Simulation summary

1. MgCu<sub>2</sub>GeTe<sub>4</sub> (space group I-42m), temperature: 300, bands: hse06, doping: 19: Boltzmann transport with scattering in proportion to the density of states (r2SCAN's bands fitted to HSE06's, with spin-orbit coupling) thermoelectric power for 10¹⁹ electrons/cm³ at room temperature in the DOS scattering model -182 μV K⁻¹, Seebeck coefficient at room temperature and a hole concentration of 10¹⁹ cm⁻³ (scattering rate proportional to the DOS) 199 μV K⁻¹
2. BiSb3Te6 (space group Pm), temperature: 300, bands: hse06, doping: 19: Boltzmann transport with scattering in proportion to the density of states (r2SCAN's bands fitted to HSE06's, with spin-orbit coupling) thermoelectric power for 10¹⁹ electrons/cm³ at room temperature in the DOS scattering model -80 μV K⁻¹, Seebeck coefficient at room temperature and a hole concentration of 10¹⁹ cm⁻³ (scattering rate proportional to the DOS) 149 μV K⁻¹